Calculated properties

crystal & symmetry & functional & largest lasting magnetic moment of any d shell in the paramagnetic regime [μB] & max. instantaneous d moment [μB] & quasiparticle mass enhancement factor m*/m$_b$ \\
\hline
Zr$_3$Mo$_2$ & R-3m, no. 166 & PBEsol+DMFT & 0.088 & 1.756 & 1.046 \\